DFT results

compound & space group & system & method & remark & result & experimental value \\
\hline
SeTe3VW & P3m1, no. 156 & +1.2% biaxial strain in the (0001) plane & optB88-vdW & doubtful & electronic DOS in a window of about ±0.2 eV centered on the Fermi energy 0.155 states/eV per atom; spin polarisation of the electronic states near the Fermi level -39.08 % & - \\
HfTe2 & - & sheet & PBE+SOC & - & electronic DOS in a window of about ±0.2 eV centered on the Fermi energy 0.318 states/eV per atom & - \\
Cr3Mo4N8Ti & P3m1, no. 156 & at 2 GPa & LAK & - & electronic DOS in a window of about ±0.4 eV centered on the Fermi energy 0.525 states/eV per atom & - \\
Si & - & ultrathin sheet & PET-MAD-S 1.6 (machine-learned potential) & without LO-TO splitting & highest phonon wavenumber at q = 0 (without LO–TO splitting) 609 1/cm & - \\
BiF6Zn & R-3, no. 148 & +1.2% uniaxial strain along [0001] & DFT-PBE & - & electronic DOS in a window of about ±0.2 eV centered on the Fermi energy 0.271 states/eV per atom; ΔE vs. the undeformed cell 0.268 meV atom⁻¹; σ_uniaxial (tensile > 0) 0.379 GPa & - \\
Mg2O5Zn3 & Cm, no. 8 & -0.5% biaxial strain in the (001) plane & DFT-PBE & - & V/N 12.2 Å^3/atom & - \\
Ba2O9SrTi3 & Cmmm, no. 65 & +2% biaxial strain in the (001) plane, other dimensions held & DFT-r2SCAN & - & electron effective mass 0.66 m₀ & - \\
Al5As5B2Sb2 & R3m, no. 160 & - & PET-OMAD-S (machine-learned potential) & - & softest optical mode frequency at q = 0 (negative if unstable) 35.61 1/cm & - \\
In5P4Sb & I-4 & - & RPBE & - & theoretical VBM–CBM gap 0.65 eV & - \\
O3TiZn & Pna21, no. 33 & +1.5% biaxial strain in the (001) plane & rigid-ion Morse (force field) & doubtful & softest optical mode frequency at q = 0 (negative if unstable) 56.83 1/cm & - \\
As4Ga5P & I-4m2, no. 119 & - & GFN1-xTB (tight binding) & without LO-TO splitting & highest phonon wavenumber at q = 0 (without LO–TO splitting) 313 1/cm & - \\
Ba2O6SnZr & P4/mmm, no. 123 & +1.2% biaxial strain in the (001) plane & DFT-PBEsol & - & V/N 14.6 Å^3/atom & - \\
LuNaO2 & I41/amd, no. 141 & - & DFT-PBE & without LO-TO splitting & highest phonon wavenumber at q = 0 (without LO–TO splitting) 432 1/cm & - \\
O6SnSr2Zr & I4/m, no. 87 & - & rigid-ion Morse (force field) & - & V/N 13.7 Å^3/atom & - \\
As2Ga3P & P63mc, no. 186 & +0.8% biaxial strain in the (10-10) plane & DFT-PBEsol & - & c-axis lattice parameter 19.64 Å; density 4.899 g cm⁻³; mean NN distance 2.408 Å; smallest first-neighbour distance of phosphorus 2.381 Å; distance from phosphorus to the furthest atom in its first coordination sphere 2.404 Å; εzz (z normal to the (10-10) plane) -0.455 % & - \\
Al2Ni3P & R-3m, no. 166 & - & PET-OMat-S (machine-learned potential) & - & c44 43.60 GPa & - \\
HfO4Ti & C2/m, no. 12 & +3% uniaxial strain along [010] & DFT-PBE & - & ΔE vs. the undeformed cell 8.162 meV atom⁻¹; σ_uniaxial (tensile > 0) 6.764 GPa & - \\
CoMn3 & P4/mmm, no. 123 & +2% biaxial strain in the (001) plane & DFT-PBE & doubtful & theoretical VBM–CBM gap 0.00 eV & - \\
Ge & Ia-3 & at 2.5 GPa & GFN1-xTB (tight binding) & - & theoretical VBM–CBM gap 0.00 eV & - \\
Ag2GeS4Zn & I-4, no. 82 & +1.5% biaxial strain in the (001) plane & HSE06@PBE & - & theoretical VBM–CBM gap 2.06 eV & unstrained Ag2GeS4Zn (tetragonal, I-42m): band gap 2.5 eV \\
GeN4SiZn2 & Pc, no. 7 & - & PET-OMat-S (machine-learned potential) & - & V/N 11.1 Å^3/atom & - \\
ScBiFe2O6 & R3 & +1.5% biaxial strain in the (0001) plane & PET-OMat-S (machine-learned potential) & - & ΔE vs. the undeformed cell 5.482 meV atom⁻¹; average in-plane stress (tensile positive) 4.657 GPa & - \\
PbMg4SeTe4 & R3m & - & DFT (LDA) & - & electron effective mass 0.65 m₀ & - \\
AlB3N4 & Imm2, no. 44 & - & PBE+D3(BJ) & - & length of lattice vector a 2.639 Å; lattice parameter b 12.72 Å; c-axis lattice parameter 4.708 Å; density 2.425 g cm⁻³; mean NN distance 1.500 Å & - \\